Simulation summary

Crystal	Symmetry	Theory	Result
intermetallic La$_{6}$Ag$_{2}$Al	Immm	r²SCAN	net moment 0.04 μB/atom
Sc$_{3}$AsN	Cmcm	r²SCAN	volume 16.4 Å³/atom